First-principles data

- yttrium diboride/β-Ga₂O₃ (010) Schottky contact: r2SCAN with HSE06 band edges (remark: this method failed its lab check) ΦBn -0.05 eV, ΦBp 4.23 eV
- P63mc CdS(10-10) on P-3m1 Nd2O2Se(0001): r2SCAN+rVV10 with HSE06 band edges (remark: 4f levels left out) valence-band edge of CdS above that of Nd₂O₂Se -0.42 eV, conduction-band edge of CdS above that of Nd₂O₂Se -1.21 eV
- 4H-SiC channel with an amorphous Si₀.₆In₀.₄O₁.₈ dielectric: r2SCAN with hybrid band edges (remark: a learned potential made the glass; this method failed a lab check: barrier for electrons) conduction-band edge of Si₀.₆In₀.₄O₁.₈ above that of 4H-SiC -0.571 eV
- PdHg (111) grown on pentatungsten trisilicide (100): r2SCAN+rVV10 work per unit area to separate the interface into two free surfaces 2.96 J/m2, shortest distance across the interface 2.27 Å, work function of PdHg minus that of W₅Si₃ 0.11 eV